First-principles data

Formula, Symmetry, Case, Functional, Result
alpha-Al2O3, R-3c, "C_Al-Si_Al, defect charge 0, C3 point symmetry", HSE06 at r2SCAN's lattice, mean C–O distance (defect C to 3 O neighbours) 1.484 Å; mean Si–O distance (defect Si to 3 O neighbours) 1.757 Å
quartz (SiO2), P3221, "C_Si-Cu_i, defect charge +2, C1 point symmetry", r²SCAN, mean C–O distance (defect C to 3 O neighbours) 1.285 Å; total spin moment m_spin 1 μB